First-principles data

According to transition-state theory on optB88-vdW//r2SCAN+rVV10, the reaction SiH(NMe2)3 → Si(NMe2)3* + H* (SiH(NMe2)3 = tris(dimethylamino)silane) at a full inhibitor layer of aniline (bound by aniline → C6H6N* + ½ H2; 2.0 per nm²) on bare W(110) slab (at a gas pressure of 10 Pa, in a 1.48 nm² simulation cell) (remark: not checked against measurements; with estimated vibrations) has a log10 kr (reverse reaction, kr in s⁻¹) at 250 °C of 8.8 and a decadic logarithm of the reaction probability per incident molecule at 250 °C of -5.4. At the transition-state theory on rev-vdW-DF2//r2SCAN+rVV10 level, the reaction Si2Cl6 → SiCl3* + SiCl3* on pristine TiN(100) (at a gas pressure of 10 Pa, in a 1.16 nm² simulation cell) (remark: this method missed its lab check on sticking probabilities; with estimated vibrations) shows a log10 kr (reverse reaction, kr in s⁻¹) at 250 °C of 6.8.